Calculations on the (11-20) face of Mg2CdZnO4 in #156 (4.9 Å film) with PBE0@PBE yield an ionization energy of 7.25 eV.
With PBE+D3(BJ), we obtain for a two-dimensional (2D) nanosheet of AsSbSe2Te in #160 (3 layers) (remark: doubtful) an ionization energy of 5.22 eV.
Calculations on a two-dimensional (2D) nanosheet of 6R-PbI2 (1 layer) with r2SCAN+D3(BJ) yield an ionization energy of 6.61 eV.
With HSE06@PBE, we obtain for a two-dimensional (2D) nanosheet of WMoSe4 in #51 (3 layers) an ionization energy of 5.06 eV.
Calculations on a two-dimensional (2D) nanosheet of BiSbSe2Te in #160 (2 layers) with r2SCAN+D3(BJ) yield an ionization energy of 5.62 eV.
Calculations on the (001) face of NaBiO2 in #15 (4.8 Å film) with HSE06 yield an ionization energy of 5.59 eV.
Calculations on a two-dimensional (2D) nanosheet of InGaSe2 in #160 (2 layers) with PBEsol+D3(BJ) (remark: doubtful) yield an ionization energy of 5.75 eV.
Calculations on the (010) face of Al2In2BP5 in #8 (3.8 Å film) with LDA yield an ionization energy of 5.83 eV.
With PBE, we obtain for a two-dimensional (2D) nanosheet of WMoO6 in #31 (1 layer) (remark: doubtful) an ionization energy of 7.90 eV.
Experiment gives SiO2 (amorphous) an ionisation energy of 9.4 eV. With PBE, we obtain for the (110) surface of orthorhombic tridymite (SiO2) in C2221 (4.4 Å film) an ionization energy of 8.32 eV.
Calculations on the (110) surface of RbNaTiF6 in F-43m (12.0 Å film) with PBEsol yield an ionization energy of 8.32 eV.
Experiment gives the (110) surface of GaAs (F-43m) an ionisation energy of 5.5 eV (zinc blende, single crystal, (110) face, cleaved in UHV). With PBE0@PBE, we obtain for the (110) face of cubic GaAs (8.1 Å film) an ionization energy of 5.69 eV.
Calculations on the (010) face of RbAlO2 in #33 (11.9 Å film) with PBE yield an ionization energy of 4.51 eV.
Calculations on the (111) surface of antifluorite Mg2Ge in Fm-3m (7.4 Å film) with rSCAN yield an ionization energy of 3.52 eV.
Calculations on the (010) face of HfSn3O8 in #65 (10.3 Å film) with PBE yield an ionization energy of 7.11 eV.
With WC, we obtain for the (110) face of wakefieldite (YVO4) (7.5 Å film) an ionization energy of 7.27 eV.
With r2SCAN+rVV10, we obtain for a two-dimensional (2D) nanosheet of W2S3Se in #8 (2 layers) (remark: doubtful) an ionization energy of 5.74 eV.
Calculations on a two-dimensional (2D) nanosheet of HfZrS4 in #12 (3 layers) with PBE+D3(BJ) yield an ionization energy of 6.33 eV.
Calculations on the (100) face of BAl2P2As in #44 (5.5 Å film) with PBE+D3(BJ) yield an ionization energy of 5.38 eV.
Calculations on the (100) face of Ga3Al2Sb5 in #119 (4.4 Å film) with PBE+D3(BJ) yield an ionization energy of 4.81 eV.
Calculations on a thin film exposing the (0001) face of AgCu3O2 (about 12 Å thick (on the ordered crystal's own axes), with S for the outermost O) with LDA yield an ionization energy of 5.38 eV.
Calculations on the (11-20) face of SnSi2Ge3 in #156 (6.1 Å film, hydrogen-capped) with PBEsol yield an ionization energy of 4.67 eV.
With PBE, we obtain for the (010) face of Al4P3As in #8 (5.9 Å film) an ionization energy of 5.47 eV.
Calculations on the (110) face of Cs2AgGaF6 in #225 (6.4 Å film) with PBE+D3 yield an ionization energy of 6.36 eV.